Simulation summary

GGA-PBEsol predicts that the Cd(In) defect (site 2 of 2) in GaIn2P3 [P3m1] (1 out of 8) has a lattice constant a of 4.033 Å, a lattice constant c of 10.00 Å, a mean distance from the doped site to its 4 nearest neighbours of 2.511 Å and a change in volume per atom of -0.476 %. LDA gives a 2D slab of SnTiSe4 [C2/m] (3 layers thick) a theoretical band gap of 0.00 eV. GGA-PBE predicts that Heusler AlMn2V(110) [Fm-3m] (8.2 Å thick layer) (remark: doubtful) has a density of states within about 0.2 eV of the Fermi level of 0.858 states/eV per atom, a spin polarisation near the Fermi level of -32.05 % and a largest spin moment on one atom of 2.669 μB. GGA-PBEsol predicts that the V(Ga)^× defect in IGZO [R3m] (supercell size: 28 atoms) has a mean outward shift of the defect site's first shell of neighbours of 0.168 Å and a largest shift of a host atom of 0.430 Å. LDA predicts that the P(Ge) defect in a sheet of Al2GeI2 (1 out of 7) has a density of states within about 0.4 eV of the Fermi level of 0.218 states/eV per atom. GGA-PBEsol gives NbTiO4 [Cmmm] a density of states within about 0.2 eV of the Fermi level of 0.563 states/eV per atom. LDA gives the In(Ni) defect in face-centered cubic nickel (6.25% In substitution) a lattice constant a of 3.480 Å, a mean distance from the doped site to its 12 nearest neighbours of 2.524 Å and a change in volume per atom of 5.043 %. Stillinger-Weber (force field) gives ordered Zn0.5Cd0.5Te [P-4m2] a volume of 31.1 Å³/atom.